Formula & Symmetry & Case & Theory & Remark & Result \\
\hline
hydroxylated α-cristobalite SiO$_2$(101) (single silanols, 4.9 OH/nm²) & - & reaction In-O-H* + SiH3(NiPr2) → In-O-SiH3* + HNiPr2 (next cycle's ligand exchange; following O-H* + InMe3 → O-InMe2* + CH4 and then O-InMe2* + H2O → O-InMe(OH)* + CH4 and then O-InMe(OH)* + H2O → O-In(OH)2* + CH4; the grafted In is bonded to one O and one OH of the surface), 1.63 nm² supercell & r2SCAN+rVV10 & the starting surface has a lower form & ΔE$_{ZPE}$ for the forward barrier from the adsorbed state -0.07 eV; ΔZPE (separated reactants → transition state) -0.05 eV; ZPE correction to E$_{ads}$ (before reaction) 0.02 eV \\
MoSi2 & I4/mmm & free-standing 2.94 nm thick (110) film, 13 atomic layers, with 5.6 N atoms/nm² adsorbed in an ordered layer on the top face, 300 K, current along [1-1-1] & DFT (r2SCAN) & not checked against measurements & ballistic conductance per unit width for a Fermi level shift of -0.2 eV 5.20 G₀/nm; ballistic conductance per unit width for a Fermi level shift of -0.1 eV 5.32 G₀/nm; ballistic conductance per unit width for a Fermi level shift of +0.1 eV 7.74 G₀/nm; ballistic conductance per unit width for a Fermi level shift of +0.2 eV 7.74 G₀/nm \\